Q: What does rev-vdW-DF2 give for the transition state for diffusion of H into the Rh(100) surface (the most weakly bound atom of an adsorbed layer of 15.5 H atoms/nm² (9 per cell), with the others left on the surface, between its most stable site on the surface and that up to 2.15 Å deep)?
A: The frequency ν of the softer of the two H vibrations perpendicular to the diffusion path, host held fixed is 1175 cm⁻¹ and the vibrational wavenumber of H in the frozen host (upper of two modes normal to the path) is 1611 cm⁻¹.

Task: estimate the rev-vdW-DF2 result for H* on Sc-terminated ScSi(010) (axes c < a < b, the most weakly bound atom of an adsorbed layer of 10.3 H atoms/nm² (6 per cell), with the others left on the surface, most stable site).
Answer: lowest of the three vibrational frequencies of H (host atoms fixed) 762 cm⁻¹, middle of the three vibrational frequencies of H (host atoms fixed) 1004 cm⁻¹ and wavenumber ν̃ of the highest of three localised hydrogen vibrations in a static lattice 1076 cm⁻¹

Q: What does rev-vdW-DF2 give for the transition state for diffusion of H into the Ni-terminated δ-Ni2Si(100) surface (axes b < a < c, the most weakly bound atom of an adsorbed layer of 9.6 H atoms/nm² (5 per cell), with the others left on the surface, between its most stable site on the surface and that up to 2.15 Å deep)?
A: The frequency ν of the softer of the two H vibrations perpendicular to the diffusion path, host held fixed is 894 cm⁻¹ and the vibrational wavenumber of H in the frozen host (upper of two modes normal to the path) is 1830 cm⁻¹.